Simulation summary

tetragonal K2NiI2Br2 (space group No. 139) was studied in r2SCAN+rVV10, where its theoretical direct band gap equals 1.65 eV.

Within r2SCAN, from the optical spectrum, hafnium indium carbide MAX phase (space group No. 194) (wavelength: 633, thickness: 10) is found to have a Drude plasma frequency of 4.20 eV.

Within DFT-PBE, YBi2O4Cl (space group P4/mmm) is found to have an E_form of -2.03 eV per atom.

TlInBr2 (space group R-3m) was studied in r2SCAN+rVV10, where its V/N equals 35.6 Å3/atom.

orthorhombic YNi2Al5 (space group No. 71) was studied in DFT-PBE, where its theoretical electronic band gap equals 0.00 eV.

rhombohedral MgGa2O(BO3)2 (space group No. 155) was studied in DFT-r2SCAN, where its crystallographic density Dx equals 3.33 g/cm³, its formation energy ΔEcp relative to the most competing phases equals 63 meV atom⁻¹ and its cohesive energy of the solid equals 5.72 eV per atom.

tetragonal SrCuAs2 (space group No. 129) was studied in DFT-PBE, where its E_form equals -0.56 eV per atom.

monoclinic CoMnSi2N4 (space group No. 4) was studied in DFT-r2SCAN, where its crystallographic density Dx equals 4.51 g/cm³, its formation energy ΔEcp relative to the most competing phases equals 24 meV atom⁻¹ and its cohesive energy of the solid equals 5.43 eV per atom.